Computed values

crystal; symmetry; functional; remark; result
orthorhombic Al₄Cu₂AsPSe₄; C222; PBEsol; doubtful: it relaxed to a cell whose proportions differ from the given one's by over 8%; "hole mass (harmonic mean over directions) 0.359 m_e; shear modulus (Hill average) 31.90 GPa; Young's modulus (Hill average) 83.83 GPa; highest zone-centre vibration of the computed cell 420.9 cm⁻¹; energy of mixing from CuAl2AsSe2 and CuAl2PSe2 in the I-4m2 structure 0.385 meV/atom; Poisson's ratio (Hill average) 0.314"
monoclinic BiSr₄Br₅; C2/m; r2SCAN+D4; -; hole mass (harmonic mean over directions) 0.527 m_e